DFT results

| Formula | Symmetry | Method | Result |
|---|---|---|---|
| tetragonal PdPt4Sn3Sr2 | P-4m2 | r²SCAN | Pd quadrupolar coupling magnitude 34.5 MHz; Pd NQR frequency ν_NQR (highest line) 10.4 MHz |
| tetragonal CaMgOY2 | P4/mmm | r²SCAN | O quadrupolar coupling magnitude 0.132 MHz; O NQR frequency ν_NQR (highest line) 0.040 MHz |